{"compound": "Si: the Si(001) surface with 6 F added, structure 2e3b1e", "method": "PBEsol", "total energy change from the initial state [eV]": -0.49}
{"compound": "GaN: GaN with 1 In, 2 N and 1 Si added, and 2 Ga removed, in charge state +1, structure 960c1d", "method": "DFT-r2SCAN", "total energy change from the initial state [eV]": -2.58}
{"compound": "HfO2: polar orthorhombic HfO2 with 1 N added and 3 O removed, in charge state −1, structure 12aa43", "method": "PBEsol", "total energy change from the initial state [eV]": -0.47}
{"compound": "SiC: 4H-SiC with 1 C, 1 N and 1 O added, and 2 Si removed, structure 4d6391", "method": "DFT-r2SCAN", "total energy change from the initial state [eV]": -0.64}